Computed values

| compound | case | functional | remark | mean length of the stretching bonds [Å] | Cartesian force constant between the bond's two atoms (along the bond) [eV/Å²] | share of the named motion in the band [%] |
|---|---|---|---|---|---|---|
| α-cristobalite SiO₂(101) slab bearing 4.9 single silanols (≡Si-OH) per square nanometer of surface | band of the Si-O stretch of OH bonded to Si (mixed with the motion of the slab's own bonds; bend of OH bonded to Si; the higher in wavenumber of 2 such; 2 modes per cell) at the reacting site after the step O-SiH2I* + H2O → O-SiH2(OH)* + HI (earlier: SiH2I2 binds at O-H and loses I as HI), cell area 1.6 nm² | r²SCAN+rVV10 | the product may have lower forms | 1.624 | 27.0 | 57 |